Computed values

Q: What does harmonic transition-state theory on optB88-vdW//rev-vdW-DF2 give for N2H4* → NH2NH* + H* on acac-precovered Ir(111) (3.1 acac/nm²) (1.61 nm² cell, acac: acetylacetonate) (remark: the same calculation in rev-vdW-DF2 missed its lab check on clean surfaces' barriers; the layer rearranges into a lower form than its reference; the layer rearranges into a higher form than its reference, and a lower one may exist; the layer has a lower arrangement that the search missed; the barrier may be too high, as the path starts above the reactants' lowest state; the search may have missed a lower arrangement of the layer)?
A: The log10 of the site-normalized backward rate constant in s⁻¹ at unit coverages, 300 °C is 7.9.

Task: estimate the HSE06 on r2SCAN geometries result for an O atom (bonded to 1 Ga and 3 Zn at 1.79 to 2.43 Å) in amorphous indium gallium zinc oxide with an atomic ratio of In:Ga:Zn = 1:1:4 (quenched structure 5, no defects) (remark: such values missed their lab check; a learned potential made the glass).
Answer: ¹⁷O quadrupole coupling constant (C_Q) 3.82 MHz

Task: estimate the r2SCAN+rVV10 on rev-vdW-DF2 geometries result for an ordered monolayer of the phosphonic acid C8H19O3P (R-PO(OH)2 → RPO3H* + H*, R = octyl, H* on a surface anion) on adsorbate-free α-Al2O3(1-102) (remark: this kind of calculation missed its lab check; at one density or more, protons moved, so the layer isn't quite the equation's product).
Answer: packing density with the lower energy per molecule (2.74 vs. 4.11) 4.11 molecules/nm²

Q: What does r2SCAN+rVV10 give for layered hexagonal (flat-constrained) AlN anion-doped with O on 6.25% of anion sites and charge-compensated by vacancies on 2.08% of cation sites (clamped to the wurtzite phase's (0001) plane at +1% biaxial strain, Al47N45O3 cell)?
A: The average Bader charge of Al is 2.53 e, the average Bader charge of N is -2.53 e and the average Bader charge of O is -1.76 e.

Task: estimate the HSE06 on r2SCAN geometries result for an O atom (bonded to 4 In; 3.34 Å from the defect) at an O vacancy with one H 4.0 Å away (charge -1; as H on metal; the missing O was bonded to 4 In; the metals nearest to the vacant site are In at 1.7 Å, In at 1.9 Å, In at 2.0 Å, Zn at 3.7 Å and Ga at 3.8 Å) in amorphous indium gallium zinc oxide with an atomic ratio of In:Ga:Zn = 4:1:1 (remark: such values missed their lab check; a learned potential made the glass; metals trap two of the electrons, and in HSE06 such forms are almost never as stable as charge +1).
Answer: ¹⁷O quadrupole coupling constant (C_Q) 1.64 MHz

Task: estimate the TASK on r2SCAN geometries result for wurtzite CdS (P6₃mc) in which 2.78% of the S sites hold Cl, a dopant density of 5.5×10²⁰ cm⁻³ (periodic dopant array, charge state q = 0, cell fixed to the undoped r2SCAN+rVV10 lattice, no SOC) (remark: the same calculation in HSE06 missed its lab check).
Answer: Burstein–Moss shift of the undoped host at the same electron concentration in the rigid-band approximation 0.967 eV, rigid-band conductivity effective mass of the pure host at the same free-electron density 0.396 m_0 and unscreened plasma energy of the undoped host in the rigid-band approximation at the same electron concentration 1.39 eV

Q: What does r2SCAN+rVV10 on r2SCAN geometries give for Rh interstitial in a-Ge2As3Se5 (charge state q = +3, electron chemical potential at midgap, average over the cells' most stable sites) (remark: not checked against measurements; a learned potential made the glass; the guest binds to a flaw of the glass in some cells; the glass settled further in some cells)?
A: The heat of solution relative to bulk Rh is 1.43 eV and the solution energy (atomic Rh reference) is -4.36 eV.

Q: What does PBEsol give for Cl substituting for Co at the coincidence interface of B20 CoSi(001) with TiN(001) (solute coverage 1 atom per 0.77 nm², 4:9 coincidence cell, 0° rotation, TiN strained -2.4% and -2.4%) (remark: the same calculation in r2SCAN missed its lab check; an idealized interface, with no sites tried inside the TiN; the interface was relaxed in a higher electronic state)?
A: The Rice-Wang embrittlement energy per solute atom, signed negative for embrittlers and positive for cohesion enhancers, solute ending up on the TiN fracture surface is -3.44 eV.